sodalite-type Cd$_4$Al$_6$O$_{12}$Te was studied in DFT-r2SCAN, where its bandgap (r2SCAN, SOC not included) equals 3.13 eV.